Calculated properties

Crystal & Symmetry & Case & Theory & Result \\
\hline
rhombohedral Li3AuCl4 & R3m & - & PET-OMat-S (machine-learned potential) & lowest optical phonon at the zone centre (negative if imaginary) -66.01 cm⁻¹ \\
Ti2Nb4C3 & P-3m1 & - & DFT-HSE06 & volume 13.6 Å³ per atom \\
rhombohedral K2MgGeCl6 & R-3 & - & PET-OMat-S (machine-learned potential) & energy of formation -1.75 eV per atom \\
Cd4S2SeTe & Cm & - & MACE-MPA-0 (machine-learned potential) & shear modulus (Hill average) 13.95 GPa; Young's modulus (Hill average) 37.67 GPa; Poisson's ratio (Hill average) 0.351; longitudinal speed of sound in a polycrystal 3.468 km/s; transverse speed of sound in a polycrystal 1.663 km/s; elastic Debye temperature 179.9 K \\
trigonal Co2Al2Ge & P-3m1 & - & DFT-HSE06 & lowest optical phonon at the zone centre (negative if imaginary) 164.5 cm⁻¹ \\
cubic LiYAuAl & F-43m & - & DFT-PBEsol & hole mass (harmonic mean over directions) 0.343 m_e; shear modulus (Hill average) 45.50 GPa; Young's modulus (Hill average) 116.5 GPa; elastic constant C11 133.0 GPa; elastic constant C12 66.32 GPa \\
cubic Ag3SO4F & P-43m & -3% uniaxial strain along [110] & DFT-r2SCAN & volume 13.8 Å³ per atom \\
trigonal InSbSSe2 & P3m1 & - & rVV10 & bulk modulus 38 GPa \\